Computed values

We ran MACE-MPA-0 (machine-learned potential) on HfNiZn2 [F-43m] and found that its lowest optical phonon at the zone centre (negative if imaginary) is 123.8 cm⁻¹.
When WIrTiAl [F-43m] is calculated with r²SCAN, the lowest optical phonon at the zone centre (negative if imaginary) is 126.1 cm⁻¹.